Simulation summary

| Compound | Symmetry | Case | Method | Result |
|---|---|---|---|---|
| CuSnO2 | P4mm | - | vdW-DF | electronic density of states near the Fermi level (within about 0.2 eV) 0.463 states/eV per atom; ⟨v_F⟩ 3.161 10⁵ m/s |
| Pt2GaSb | Pmn21 | (100) surface, 3.8 Å film | PBEsol | electronic density of states near the Fermi level (within about 0.2 eV) 0.619 states/eV per atom |
| Zr2CN | R-3m | (11-20) surface, 6.5 Å film | optB88-vdW | electronic density of states near the Fermi level (within about 0.2 eV) 0.510 states/eV per atom |
| titanium | - | (11-20) film, about 9 Å thick, with tantalum in place of the outermost titanium | rSCAN | electronic density of states near the Fermi level (within about 0.2 eV) 1.456 states/eV per atom |